Task: estimate the r2SCAN result for an interstitial H atom in zinc blende ZnSe (q = +1) (remark: rough, as an atom is too loosely held to be harmonic).
Answer: stretching force constant between H and Se (the nearest Se) 18.7 eV/Å², stretching force constant between H and Zn (the nearest Zn) -0.2 eV/Å², stretching force constant between H and Zn (the 2nd to 4th nearest Zn) 0.2 eV/Å² and stretching force constant between H and Se (the 2nd to 4th nearest Se) 0.2 eV/Å²